Calculated properties

At the optB88-vdW level, the (10-10) surface plane of RhYMg (space group P-62m) (thickness t = 18.8 Å) shows an electronic density of states near the Fermi level (within about 0.2 eV) of 0.515 states/eV per atom. At the GGA-PBEsol level, Sc6Te2Se (space group C2/m) shows an electronic density of states near the Fermi level (within about 0.2 eV) of 0.789 states/eV per atom, a GH of 42.35 GPa, an aggregate Young's modulus Y (VRH) of 107.2 GPa, a Poisson's ratio from the Hill-averaged bulk and shear moduli of 0.266, an aggregate compressional wave velocity VP of 5.118 km s⁻¹ and an aggregate shear-wave velocity VS of 2.889 km s⁻¹. According to r2SCAN+SOC, the (11-20) surface of Nb4B2SnS (space group P-6m2) (4.9 Å film) has an electronic density of states near the Fermi level (within about 0.2 eV) of 0.445 states/eV per atom. According to GGA-PBEsol, the (001) surface plane of Y2Mg (space group Cmcm) (thickness t = 10.8 Å) has an electronic density of states near the Fermi level (within about 0.2 eV) of 1.429 states/eV per atom. According to GGA-PBEsol, Co2BaGe2 (space group I4/mmm) has an electronic density of states near the Fermi level (within about 0.2 eV) of 0.391 states/eV per atom. At the r²SCAN level, the (010) surface plane of W2Si (space group Fddd) (thickness t = 4.2 Å) shows an electronic density of states near the Fermi level (within about 0.2 eV) of 0.576 states/eV per atom. According to GGA-PBEsol, the (11-20) surface plane of PdTe (space group R3m) (thickness t = 5.5 Å) has an electronic density of states near the Fermi level (within about 0.2 eV) of 0.521 states/eV per atom. According to r²SCAN, a thin (110)-oriented layer of Ti2CO (thickness t ≈ 8 Å) has an electronic density of states near the Fermi level (within about 0.2 eV) of 0.449 states/eV per atom. According to DFT-LDA, the (010) surface plane of AlAg2 (space group Cm) (thickness t = 4.4 Å) has an electronic density of states near the Fermi level (within about 0.2 eV) of 0.474 states/eV per atom. According to HSE12s, the (010) surface of Pd4BiAs3 (space group Imm2) (12.0 Å film) has an electronic density of states near the Fermi level (within about 0.2 eV) of 0.446 states/eV per atom. According to r2SCAN+SOC, AlPt2Ti (space group P4/mmm) has an electronic density of states near the Fermi level (within about 0.2 eV) of 0.666 states/eV per atom and a ⟨vF⟩ of 3.546 10⁵ m/s. At the HSE level, the (001) surface plane of PdBaGe (space group P213) (thickness t = 10.1 Å) shows an electronic density of states near the Fermi level (within about 0.2 eV) of 0.537 states/eV per atom.